{"formula": "Al2InGaPSb3", "sg": "Amm2", "xc": "DFT (PBEsol)", "atomic volume [Å3/atom]": 28}